{"formula": "SrCu2Zn10", "sg": "Fmmm", "xc": "DFT-r2SCAN", "ρλ figure of merit along the worst transport axis [×10⁻¹⁶ Ω m²]": 12.7}
{"formula": "TaFe2B", "sg": "Cmcm", "xc": "DFT-r2SCAN", "ρλ figure of merit along the worst transport axis [×10⁻¹⁶ Ω m²]": 57.9}
{"formula": "Hf2MnGa6", "sg": "C2/m", "xc": "DFT-r2SCAN", "ρλ figure of merit along the worst transport axis [×10⁻¹⁶ Ω m²]": 25.5, "transport spin polarisation [%]": 1}
{"formula": "Ag3Zn6Ga2", "sg": "C2/m", "xc": "DFT-r2SCAN", "ρλ figure of merit along the worst transport axis [×10⁻¹⁶ Ω m²]": 14.8}
{"formula": "Mg2Ir3Si", "sg": "R-3m", "xc": "DFT-r2SCAN", "ρλ figure of merit along the worst transport axis [×10⁻¹⁶ Ω m²]": 18.0}
{"formula": "HfTiZn3", "sg": "Cmcm", "xc": "DFT-r2SCAN", "ρλ figure of merit along the worst transport axis [×10⁻¹⁶ Ω m²]": 34.4, "transport spin polarisation [%]": 7}
{"formula": "tetragonal triuranium silicide", "xc": "DFT-r2SCAN", "ρλ figure of merit along the worst transport axis [×10⁻¹⁶ Ω m²]": 12.9, "transport spin polarisation [%]": -33}
{"formula": "Sc3RhSi3", "sg": "Pnma", "xc": "DFT-r2SCAN", "ρλ figure of merit along the worst transport axis [×10⁻¹⁶ Ω m²]": 43.2, "transport spin polarisation [%]": 10}
{"formula": "ZrNiAs2", "sg": "P4/nmm", "xc": "DFT-r2SCAN", "ρλ figure of merit along the worst transport axis [×10⁻¹⁶ Ω m²]": 40.4}
{"formula": "Zr6NiS2", "sg": "P-62m", "xc": "DFT-r2SCAN", "ρλ figure of merit along the worst transport axis [×10⁻¹⁶ Ω m²]": 70.6}
{"formula": "nickel disilicide (NiSi2)", "sg": "Cmce", "xc": "DFT-r2SCAN", "ρλ figure of merit along the worst transport axis [×10⁻¹⁶ Ω m²]": 23.2}
{"formula": "FeNiIr", "sg": "Imm2", "xc": "DFT-r2SCAN", "ρλ figure of merit along the worst transport axis [×10⁻¹⁶ Ω m²]": 23.0}
{"formula": "Au4ZnAl2", "sg": "Pbam", "xc": "DFT-r2SCAN", "ρλ figure of merit along the worst transport axis [×10⁻¹⁶ Ω m²]": 15.2}
{"formula": "Sc4TeS2", "sg": "Cmcm", "xc": "DFT-r2SCAN", "ρλ figure of merit along the worst transport axis [×10⁻¹⁶ Ω m²]": 39.6}
{"formula": "SrAg2InGe", "sg": "Imm2", "xc": "DFT-r2SCAN", "ρλ figure of merit along the worst transport axis [×10⁻¹⁶ Ω m²]": 21.3}
{"formula": "Mg3CuAg2", "sg": "P4/mmm", "xc": "DFT-r2SCAN", "ρλ figure of merit along the worst transport axis [×10⁻¹⁶ Ω m²]": 10.2}
{"formula": "Ca2Y2Rh3", "sg": "R-3m", "xc": "DFT-r2SCAN", "ρλ figure of merit along the worst transport axis [×10⁻¹⁶ Ω m²]": 27.9}
{"formula": "Ag6Ga2Al3", "sg": "R-3m", "xc": "DFT-r2SCAN", "ρλ figure of merit along the worst transport axis [×10⁻¹⁶ Ω m²]": 16.2}
{"formula": "Ta4PtSi", "sg": "P4/mcc", "xc": "DFT-r2SCAN", "ρλ figure of merit along the worst transport axis [×10⁻¹⁶ Ω m²]": 20.7}
{"formula": "ordered Hf0.25Zr0.75Al2", "sg": "R3m", "xc": "DFT-r2SCAN", "ρλ figure of merit along the worst transport axis [×10⁻¹⁶ Ω m²]": 66.7}
{"formula": "Ba8SrAg2", "sg": "C2/m", "xc": "DFT-r2SCAN", "ρλ figure of merit along the worst transport axis [×10⁻¹⁶ Ω m²]": 66.8, "transport spin polarisation [%]": 20}
{"formula": "HfMoCu", "sg": "P4/nmm", "xc": "DFT-r2SCAN", "ρλ figure of merit along the worst transport axis [×10⁻¹⁶ Ω m²]": 24.2}
{"formula": "Y6ZnAl5", "sg": "Cmmm", "xc": "DFT-r2SCAN", "ρλ figure of merit along the worst transport axis [×10⁻¹⁶ Ω m²]": 28.1}
{"formula": "Y2Pd3AgSi4", "sg": "P-4m2", "xc": "DFT-r2SCAN", "ρλ figure of merit along the worst transport axis [×10⁻¹⁶ Ω m²]": 21.2}
{"formula": "La2NiIr3Ga4", "sg": "P-4m2", "xc": "DFT-r2SCAN", "ρλ figure of merit along the worst transport axis [×10⁻¹⁶ Ω m²]": 29.6}
{"formula": "La2Ru2Si2B", "sg": "C2/m", "xc": "DFT-r2SCAN", "ρλ figure of merit along the worst transport axis [×10⁻¹⁶ Ω m²]": 51.0}
{"formula": "Sr2PtGeN", "sg": "P21/m", "xc": "DFT-r2SCAN", "ρλ figure of merit along the worst transport axis [×10⁻¹⁶ Ω m²]": 125}
{"formula": "La2MgPt6B", "sg": "R-3m", "xc": "DFT-r2SCAN", "ρλ figure of merit along the worst transport axis [×10⁻¹⁶ Ω m²]": 69.2}
{"formula": "LiEu2", "sg": "I4/mmm", "xc": "DFT-r2SCAN", "ρλ figure of merit along the worst transport axis [×10⁻¹⁶ Ω m²]": 136}
{"formula": "PtAg14Au", "sg": "Amm2", "xc": "DFT-r2SCAN", "ρλ figure of merit along the worst transport axis [×10⁻¹⁶ Ω m²]": 13.2}
{"formula": "CaCoGa3", "sg": "I4mm", "xc": "DFT-r2SCAN", "ρλ figure of merit along the worst transport axis [×10⁻¹⁶ Ω m²]": 22.6}
{"formula": "Mg2NiCuGe2", "sg": "Ibam", "xc": "DFT-r2SCAN", "ρλ figure of merit along the worst transport axis [×10⁻¹⁶ Ω m²]": 16.3}